Crystal; Space group; Case; Theory; Remark; Result
Ba3SrNb2O9; P-3m1; As dopant on an O site (6-fold site), 1 out of 18; HSE06; doubtful: it includes the strain energy of another functional's geometry; ΔE_sub 6.6 eV
MgZr3; Pmmn; (100) surface, d_slab = 10.3 Å; PBEsol; -; D(E) averaged from about 0.2 eV below to about 0.2 eV above EF 1.101 states/eV per atom
TaCo4Cu; F-43m; Fe dopant on a Cu site, 1 out of 4; HSE06; doubtful: it includes the strain energy of another functional's geometry; ΔE_sub -0.8 eV
WCr4Al; F-43m; neutral antisite W on the Cr sublattice, 24-atom supercell, elemental reference states; HSE06; doubtful: it includes the strain energy of another functional's geometry; ΔEf -0.3 eV
K2HgSiTe4; I-42m; In dopant on a Hg site, 1 out of 4; PBEsol; -; ΔE_sub -0.1 eV
Pd4NiAl5; P4/mmm; (110) surface, d_slab = 8.5 Å; r2SCAN+rVV10; -; D(E) averaged from about 0.2 eV below to about 0.2 eV above EF 0.407 states/eV per atom
Ga5P3As2; Imm2; -; rSCAN; -; mh* (harmonic average over directions) 0.205 m_e
Ag14GaSn; Amm2; neutral Ag vacancy (site 6 of 7), supercell size: 32 atoms; r²SCAN; -; "average outward relaxation of the first-neighbor shell around the defect -0.038 Å; maximum atomic displacement in the host lattice 0.170 Å"
Sr2CN2ClBr; Cm; -; r²SCAN; -; "theoretical maximum gap around the Fermi energy 4.683 eV; theoretical electronic gap between occupied and empty levels 4.683 eV"
Pd2AgSb; Fm-3m; (110) surface, d_slab = 11.4 Å; AM05; -; work function φ 4.5 eV
ScInAl; -; (11-20) film, about 14 Å thick, with Cd for the outermost Al; N12; -; work function φ 4.0 eV
SrPbCuO3; C2/c; -; vdW-DF-cx; doubtful: it includes the strain energy of another functional's geometry; ΔH_mix relative to Sr2CuO3 (Immm) and Pb2CuO3 (Immm) -17.99 meV per atom
W4CoCuAl10; P4/mmm; Mo dopant on a W site (next to 8 Al and 4 Co), 6.25% Mo doping; PBEsol+DMFT; -; "maximum PM-phase persistent d-shell moment 1.195 μ_B; largest unscreened (instantaneous) d-shell local moment 1.695 μ_B"
BeZnTe2; I-42d; (110) surface, d_slab = 6.2 Å; HSE06; -; theoretical bandgap 2.2 eV
1T-TiTe2; P-3m1; Al substituting for Ti, 1 in 9; rVV10; -; ΔE_sub 1.5 eV
Pb8Se3S3; C2/m; -; HSE06; -; D(E) averaged from about 0.4 eV below to about 0.4 eV above EF 0.320 states/eV per atom
MoVTe4; P-3m1; neutral Te vacancy (site 2 of 4), 36-atom cell; r²SCAN; -; theoretical electronic gap between occupied and empty levels 0.084 eV
Na3TeH; P63/mmc; As dopant on a Te site, 1 out of 6; PBEsol+SOC; -; "total spin moment ms of the cell 0.971 μ_B; largest local spin magnetic moment μ_spin 0.278 μ_B; maximum magnitude of the site-projected orbital moment 0.067 μ_B"
Ba2Bi2Se5; P-3m1; As dopant on a Se site (next to 3 Bi), 1 out of 20; DD-RSH-CAM; -; "theoretical electronic gap between occupied and empty levels 0.539 eV; total spin moment ms of the cell 1 μ_B; largest local spin magnetic moment μ_spin 0.429 μ_B"
YScIn2N4; C2/m; neutral antisite Sc on the In sublattice (site 2 of 2), supercell size: 32 atoms; r²SCAN; -; "average outward relaxation of the first-neighbor shell around the defect -0.034 Å; maximum atomic displacement in the host lattice 0.055 Å"
BaFe2Se4; I4/m; (100) surface, d_slab = 3.8 Å; MVS; doubtful; work function φ 5.4 eV
L21 MnCo2Si; -; Ag dopant on a Si site, 1 out of 8; r²SCAN; -; "cell length a 5.613 Å; average bond length at the dopant site (8 nearest neighbors) 2.549 Å; relative change in mean atomic volume 1.497 %"
Na3MoCl6; P-31c; neutral Na vacancy (site 1 of 2), 40-atom supercell, elemental reference states; BEEF-vdW; doubtful: it includes the strain energy of another functional's geometry; ΔEf 3.2 eV
TeSe2; C2/m; freestanding sheet, N = 2 layers; r2SCAN+D3(BJ); -; CBM depth below vacuum 4.0 eV
LuSn2; Cmcm; -; HSE12; -; D(E) averaged from about 0.2 eV below to about 0.2 eV above EF 0.324 states/eV per atom
pyrite-type SiN2; -; (110) surface, d_slab = 6.3 Å; HSE06; -; surface energy 4.7 J/m^2
HgZn2S2Se; R3m; -; HSE06; -; theoretical bandgap 1.0 eV
TaNO; C2/m; (001) surface, 19.2 Å film; optB88-vdW; -; CBM depth below vacuum 4.4 eV
Y3PdAuAgIn3; P3; neutral Y vacancy, 27-atom cell, from the pure elements; PBEsol; doubtful; ΔEf 3.2 eV
Sc5Co2; C2/c; (001) surface, d_slab = 6.3 Å; HSE06; -; D(E) averaged from about 0.2 eV below to about 0.2 eV above EF 0.728 states/eV per atom
TiAgAl2; I-4m2; (100) surface, d_slab = 7.8 Å; WC; -; work function φ 4.2 eV
Ti2TaNbC2; P3m1; neutral C vacancy (next to 3 Nb and 3 Ta), supercell size: 48 atoms; r²SCAN; -; "average outward relaxation of the first-neighbor shell around the defect 0.022 Å; maximum atomic displacement in the host lattice 0.053 Å"